Calculated properties

| formula | symmetry | case | functional | remark | result |
|---|---|---|---|---|---|
| Au2BiPd7 | C2/m, #12 | (3 1 1) surface plane | RPBE | - | O adsorption energy (RPBE) 1.69 eV; *OH adsorption energy ΔE from RPBE 0.80 eV; energy of adsorption of O minus that of OH using the Hammer–Hansen–Nørskov revised PBE (RPBE) functional 0.89 eV |
| Cu2InLa2 | P4/mbm, #127 | (2 0 1) surface plane | RPBE | - | O adsorption energy (RPBE) -2.03 eV; *CH3 adsorption energy ΔE from RPBE 0.48 eV; energy of adsorption of O minus that of CH3 using the Hammer–Hansen–Nørskov revised PBE (RPBE) functional -2.51 eV |
| CuPdZn2 | P4/mmm, #123 | (1 1 1) surface plane | RPBE | - | O adsorption energy (RPBE) 0.65 eV; *CO adsorption energy ΔE from RPBE -0.54 eV; energy of adsorption of O minus that of CO using the Hammer–Hansen–Nørskov revised PBE (RPBE) functional 1.19 eV |
| HfZr2 | C2/m, #12 | (0 0 1) surface plane | RPBE | - | O adsorption energy (RPBE) -2.81 eV |
| GeNi5Te2 | I4/mmm, #139 | (0 0 1) surface plane | RPBE | - | O adsorption energy (RPBE) 2.52 eV; *OOH adsorption energy ΔE from RPBE 4.51 eV; energy of adsorption of O minus that of OOH using the Hammer–Hansen–Nørskov revised PBE (RPBE) functional -1.99 eV |
| MgN12Sc3W6 | P312, #149 | (0001) surface plane | RPBE | - | O adsorption energy (RPBE) 1.19 eV |
| AgCl4CuZn | Pc, #7 | (0 1 0) surface plane | RPBE | relaxed again to an a axis 7% longer than its try's | O adsorption energy (RPBE) 3.15 eV |
| InPdPt | C2/m, #12 | (3 1 0) surface plane | RPBE | - | O adsorption energy (RPBE) 1.46 eV; *OH adsorption energy ΔE from RPBE 0.58 eV; energy of adsorption of O minus that of OH using the Hammer–Hansen–Nørskov revised PBE (RPBE) functional 0.88 eV |